Calculated properties

## Pt12SiGe3 (P-42m)
PET-OMat-S (machine-learned potential) results
formation energy from the elements: -0.35 eV/atom

## cubic NiAlGe (F$\bar{4}$3m), point defect $\mathrm{Pd_{Ni}}$, 1-in-8 replacement
vdW-DF-cx results
remark: doubtful: it includes the strain energy of another functional's geometry
substitution energy: -0.03 eV

## monoclinic CaFeSbO$_{5}$ (C2/c), neutral point defect $\mathrm{Va_{Ca}}$, supercell of 32 atoms
r2SCAN results
M$_{tot}$ per cell: 0.000 μB
highest spin moment of any atom: 3.788 μB

## post-perovskite MgGeO$_{3}$, point defect $\mathrm{Mo_{Ge}}$, 1-in-6 replacement
PBEsol results
calculated energy gap between occupied and unoccupied states: 0.108 eV

## monoclinic Cs$_{2}$Hg$_{3}$Se$_{4}$ (C2/m), neutral point defect $\mathrm{Se_{Hg}}$ (next to 2 Se), supercell of 36 atoms
HSE06 results
calculated max. energy gap near E$_{F}$: 1.972 eV
calculated energy gap between occupied and unoccupied states: 1.972 eV
lab value: undoped Cs2Hg3Se4 (Ibam): band gap 2.1 eV

## monoclinic Ti$_{2}$Pt$_{3}$Se$_{10}$ (C2/m)
HSE06+D3(BJ) results
calculated VBM–CBM gap: 0.52 eV

## monoclinic Co$_{2}$Cu$_{2}$In$_{2}$BiSb (Pm)
r2SCAN results
DOS near E$_{F}$ (about ±0.4 eV): 0.545 states/eV per atom
shear modulus (VRH average): 43.15 GPa
Hill-averaged Young's modulus: 114.0 GPa
mixing enthalpy with respect to Pmn21 CoCuInBi and Pmn21 CoCuInSb: 8.270 meV/atom
Poisson's ratio (Voigt–Reuss–Hill average): 0.321
polycrystalline longitudinal sound velocity: 4.096 km/s

## rhombohedral Ga$_{2}$PAs (R$\bar{3}$m)
PBEsol results
V/N: 21.6 Å³/atom

## rhombohedral GaAlS$_{3}$ (R32), neutral point defect $\mathrm{Al_{i}}$, 70-atom supercell, referenced to the pure elements
LDA results
remark: doubtful: it includes the strain energy of another functional's geometry
E$_{f}$: 0.57 eV

## tetragonal MgPd$_{14}$In (P4/mmm), neutral point defect $\mathrm{O_{i}}$, supercell of 32 atoms
r2SCAN results
DOS near E$_{F}$ (about ±0.4 eV): 1.117 states/eV per atom

## rhombohedral In$_{3}$Al$_{3}$PAs$_{5}$ (R3), neutral point defect $\mathrm{Va_{In}}$, supercell of 24 atoms
N12 results
remark: doubtful: the moment doesn't fit the electron count, so bands are partly filled on this k-mesh
M$_{tot}$ per cell: 0.900 μB
highest spin moment of any atom: 0.244 μB

## BaAg2TiF8 (P2/m), neutral F vacancy (1-fold site), 36-atom cell
HSE06 results
calculated max. energy gap near E$_{F}$: 2.124 eV
calculated energy gap between occupied and unoccupied states: 1.629 eV
M$_{tot}$ per cell: 1 μB
highest spin moment of any atom: 0.769 μB